Simulation summary

Q: What does MACE-MPA-0 (machine-learned potential) give for YScInAl (F-43m)?
A: The bulk modulus B is 62 GPa.

Q: What does HSE06 give for HfZr3O8 (P422) (remark: doubtful: the cell and its end members may not have kept one structure)?
A: The E$_{mix}$ (ref. ZrO$_2$ and HfO$_2$, both P4/nbm) is 0.302 meV atom⁻¹.

Q: What does r2SCAN+rVV10 give for Cr3CoTe8 (C2/m)?
A: The theoretical electronic band gap is 0.00 eV.

Task: estimate the PBEsol result for Ni substituting for Si (site 2 of 2) in 4H-SiC (P63mc) (1 in 16) (remark: doubtful: the moment doesn't fit the electron count, so bands are partly filled on this k-mesh).
Answer: cell spin magnetic moment 0.810 μB and highest spin moment of any atom 0.361 μB

Task: estimate the HSE06 result for 1T-titanium disulfide.
Answer: theoretical largest spacing between adjacent energy levels near the Fermi level 0.613 eV and theoretical occupied-unoccupied gap 0.613 eV
As measured, it has an optical gap of 0.7 eV (C6, 298 K, Ti1+xS2, x near 0).

Task: estimate the HSE06+D3(BJ) result for Ca at the Sr position in SrBi$_2$O$_4$ (No. 12) (1 out of 4).
Answer: theoretical largest spacing between adjacent energy levels near the Fermi level 3.749 eV and theoretical occupied-unoccupied gap 3.749 eV

Q: What does PBEsol give for BaSrNiPtPb6 (Amm2)?
A: The bulk modulus B is 56 GPa.

Task: estimate the LDA result for NaLiMn$_2$Cl$_6$ (No. 146).
Answer: magnetization M 1.00 μB/atom